Simulation summary

According to r²SCAN, Cu2Cr3TiS8 (R-3m) has an energy of formation of -1.0 eV/atom.
At the r2SCAN+U level, Ge2V2O7 (C2/c) (at a temperature of 300 K) shows a lattice thermal conductivity (a) of 5.1 W/(m K), a lattice thermal conductivity (b) of 5.8 W/(m K) and a lattice thermal conductivity (c) of 6.1 W/(m K).
At the HSE06+SOC level, mobile holes (h⁺) in CuIrSiS4 (Imma) shows a Seebeck coefficient at 300 K (doping 1e+18 per cm³) of 670 μV/K, a Seebeck coefficient at 300 K (doping 1e+19 per cm³) of 473 μV/K, a Seebeck coefficient at 300 K (doping 1e+20 per cm³) of 283 μV/K and a Seebeck coefficient at 300 K (doping 1e+21 per cm³) of 117 μV/K.
According to r²SCAN, CdZn4Se5 (I-4m2) has a strongest Raman line of 236 cm-1, a strongest Raman line percent of area of 22, a strongest Raman line efficiency of 38 ×10⁻⁹ per cm per sr, a total Raman efficiency of 180 ×10⁻⁹ per cm per sr and a mean electronic permittivity of 6.47.
At the HSE06+SOC level, mobile holes (h⁺) in MgSe2O5 (Pbcn) shows a Seebeck coefficient at 900 K (doping 1e+18 per cm³) of 690 μV/K, a Seebeck coefficient at 900 K (doping 1e+19 per cm³) of 492 μV/K, a Seebeck coefficient at 900 K (doping 1e+20 per cm³) of 296 μV/K and a Seebeck coefficient at 900 K (doping 1e+21 per cm³) of 117 μV/K.
According to r²SCAN, YMgO(BO3) (Pnma) has a vibrational free energy (50 K) of 86 meV/atom, a vibrational free energy (100 K) of 85 meV/atom, a vibrational free energy (200 K) of 78 meV/atom, a vibrational free energy (298 K) of 64 meV/atom, a vibrational free energy (600 K) of -12 meV/atom and a vibrational free energy (1000 K) of -164 meV/atom.
According to r²SCAN, CaSbAsO6 (P-31c) has a rms displacement at 298 K (Ca, c) of 0.073 Å, a rms displacement at 298 K (Ca, perpendicular to c) of 0.085 Å, a rms displacement at 298 K (Sb, c) of 0.074 Å, a rms displacement at 298 K (Sb, perpendicular to c) of 0.055 Å, a rms displacement at 298 K (As, c) of 0.071 Å and a rms displacement at 298 K (As, perpendicular to c) of 0.056 Å.
According to r²SCAN, PrPO4 (P21/c) (at 300 K) has a lattice thermal conductivity within one 100 nm grain (a) of 3.5 W/(m K), a lattice thermal conductivity within one 100 nm grain (b) of 2.6 W/(m K) and a lattice thermal conductivity within one 100 nm grain (c) of 3.1 W/(m K).
At the r²SCAN level, LiClO4·H2O (C2/c) shows an isochoric specific heat at 298 K of 1.07 J/(g K).
At the r²SCAN level, La2Ag2O2TeS (P4mm) shows a static permittivity of 23.
According to r²SCAN, NaScGe2O6 (C2/c) (at a temperature of 600 K) has a cubic forces at classical thermal displacements percent of harmonic of 22, a four phonon percent of heat carrying phonons scattering of 33 and a tunnelling percent of conductivity of 45.
At the r2SCAN+SOC level, Nb2Ru3Sn2 (R3m) (remark: The undoped crystal's own electrons and holes change the coefficient by 10 μV/K or more up to 10¹⁸ per cm³ at 300 K, up to 10¹⁹ at 600 K and up to 10²⁰ at 900 K, and the second set's often at heavier doping and lower temperature too. Those values, of which some even have their sign reversed, hang on the gap, and on giving electrons and holes the same relaxation time. HSE06 gives these bands a gap of 0.69 eV) shows a undoped conductivity over relaxation time (300 K) of 0.017 ×10¹⁸ per Ω m s, a undoped conductivity over relaxation time (600 K) of 0.66 ×10¹⁸ per Ω m s and a undoped conductivity over relaxation time (900 K) of 2.7 ×10¹⁸ per Ω m s.
According to r2SCAN+SOC, mobile holes (h⁺) in C4H10CuIN2 (C2/m) has a highest power factor over relaxation time (300 K) of 9.0 ×10¹⁰ W/(m K² s), a highest power factor over relaxation time (600 K) of 9.4 ×10¹⁰ W/(m K² s) and a highest power factor over relaxation time (900 K) of 7.9 ×10¹⁰ W/(m K² s).
According to r²SCAN, Zn2TeO5 (C2/c) has a rms displacement along one axis at 298 K (Zn) of 0.089 Å, a rms displacement along one axis at 298 K (Te) of 0.061 Å and a rms displacement along one axis at 298 K (O) of 0.086 Å.
According to r2SCAN+U, CrNb2O6 (C2/c) (at a temperature of 300 K) has a cubic forces at classical thermal displacements percent of harmonic of 15, a four phonon percent of heat carrying phonons scattering of 7 and a tunnelling percent of conductivity of 9.
According to r²SCAN, BaPr2MnS5 (I4/mcm) has a rms displacement along one axis at 0 K (Ba) of 0.043 Å, a rms displacement along one axis at 0 K (Pr) of 0.036 Å, a rms displacement along one axis at 0 K (Mn) of 0.046 Å and a rms displacement along one axis at 0 K (S) of 0.057 Å.